RbGeF2Cl in P21/m, (010) surface, 9.0 Å film by r2SCAN -> E_surf 0.16 J/m²
La2Zr2GeO9 in C2/m, F substituting for O (site 7 of 7), 1 in 18 by PBEsol -> energy of substitution 0.96 eV
VCo2Ga3 in P4/mmm, (110) surface, 3.9 Å film by HSE06 -> vacuum work function 4.34 eV
Pt4CuGa in C2/m, #12 by r2SCAN -> near-Fermi-level density of states (DOS, window half-width ≈ 0.2 eV) 0.445 states/eV per atom
Y5Si3 in P63/mcm, Ni substituting for Si, 1 in 12 by PBEsol -> near-Fermi-level density of states (DOS, window half-width ≈ 0.4 eV) 0.764 states/eV per atom
BaAlP2O8 in P-3m1, #164 by HSE06 -> average volume per atom 13.6 Å^3/atom
LaY3Ag2 in P4/mmm, #123 by MACE-MPA-0 (machine-learned potential) (remark: without LO-TO splitting) -> highest phonon wavenumber at q = 0 (without LO–TO splitting) 117 cm^-1
ordered BeSe0.5Te0.5 in I-42d, #122, (1 1 0) surface plane, 9.5 Å slab by HSE06 -> E_surf 0.47 J/m²
Mg5Cu, thin film exposing the (10-10) face, ~9 Å thick ({11-20} of the parent hexagonal lattice), outermost Mg replaced by In by PBEsol -> near-Fermi-level density of states (DOS, window half-width ≈ 0.2 eV) 0.432 states/eV per atom
BaRuZnP, (100) film, about 8 Å thick (on the ordered crystal's own axes), with Fe for the outermost Ru by HSE06 (remark: doubtful) -> vacuum work function 2.38 eV
YInBi2 in P4/mmm, (110) surface, 11.8 Å film by LDA -> vacuum work function 4.04 eV
Ir4Al in I4/m, #87, (0 0 1) surface plane, 9.6 Å slab by HSE06 -> near-Fermi-level density of states (DOS, window half-width ≈ 0.2 eV) 0.520 states/eV per atom
BaInAs in Pnma by LDA -> near-Fermi-level density of states (DOS, window half-width ≈ 0.4 eV) 0.241 states/eV per atom
AgZnPO4 in I-4, #82 by WC -> C44 22.00 GPa, Poisson's ratio (Hill) 0.397, vL (polycrystal) 4.923 km s⁻¹, aggregate shear-wave velocity VS 2.037 km s⁻¹, elastic Debye temperature θD 284.6 K
ordered In0.2Ga0.4Al0.4P in I-4m2, #119, selenium substitutional on phosphorus (next to 2 Ga and 2 In), Se doping level: 20% by r2SCAN -> unit-cell edge length a 3.933 Å, unit cell dimension c 28.95 Å, average distance from the impurity site to the 4 nearest atoms 2.649 Å, volumetric strain based on volume per atom 4.579 %
Mg5Bi in P-62m by HSE06 (remark: doubtful: it includes the strain energy of another functional's geometry) -> formation energy per atom -0.03 eV/atom
SrMn2F6 in P-31m, #162, (10-11) surface plane, 10.5 Å slab by HISS -> ionization potential (IP) 7.29 eV
Ag2ZnIn2S5 in Cm, #8, (0 1 0) surface plane, 4.0 Å slab by HSE06 -> calculated electronic band gap 2.43 eV
two-layer pseudowollastonite (CaSiO3) in C2/c, Fe substituting for Si (site 1 of 2), 1 in 6 by HSE06 -> unit-cell edge length a 11.94 Å, unit-cell edge length b 6.830 Å, unit cell dimension c 10.60 Å, average distance from the impurity site to the 4 nearest atoms 1.764 Å, volumetric strain based on volume per atom 0.705 %
MnGaSn in I4/mmm, #139 by LDA -> total magnetic moment per atom 0.64 μ_B/atom
CaMgIn in Pnma, #62, (0 0 1) surface plane, 13.1 Å slab by r2SCAN -> vacuum work function 3.17 eV
TaSn3S4Se4 in Pm, #6, two-dimensional structure, 1L by HSE06+D3(BJ) (remark: doubtful: it includes the strain energy of another functional's geometry) -> formation energy per atom -0.49 eV/atom
LiPbBr3 in P21/m, Zn substituting for Li, 1 in 6 by r2SCAN -> unit-cell edge length a 6.821 Å, unit-cell edge length b 4.496 Å, unit cell dimension c 10.70 Å, average distance from the impurity site to the 4 nearest atoms 2.436 Å, volumetric strain based on volume per atom 0.068 %
AuSeO4 in I-4, #82 by PBEsol -> average volume per atom 14.8 Å^3/atom